According to DFT (r2SCAN), tetragonal Ni₄Ta₂Ca (space group I4/mmm) has a volume of 15 A^3/atom.
At the optB86b-vdW level, AsSeS (space group C2/m) shows a volume of 22 A^3/atom.
According to r2SCAN+rVV10, tetragonal GaNi₂SiS₄ (space group I4̄) has a volume of 17 A^3/atom.
At the DFT (r2SCAN) level, rhombohedral RuLaSiO₅ (space group R3̄m) shows a volume of 12 A^3/atom.
At the r2SCAN+rVV10 level, triclinic NbPTe₃Se (space group P1) shows a volume of 26 A^3/atom.
According to r2SCAN+rVV10, monoclinic RuBiF₇ (space group P2₁/c) has a volume of 14 A^3/atom.
According to DFT (r2SCAN), monoclinic ZrLa₂O₅ (space group P2₁/m) has a volume of 16 A^3/atom.
According to r2SCAN+U, monoclinic ScCoCuF₇ (space group P2₁/c) has a volume of 12 A^3/atom.
According to DFT (PBEsol), Co3Si (space group Cmcm) has a volume of 10 A^3/atom.
According to r2SCAN+rVV10, monoclinic VSbP (space group P2/m) has a volume of 19 A^3/atom.
At the DFT (r2SCAN) level, NaPb3PmO5 (space group P21/m) shows a volume of 19 A^3/atom.
According to DFT (r2SCAN), cubic GaIr₄Fe₃ (space group Im3̄m) has a volume of 13 A^3/atom.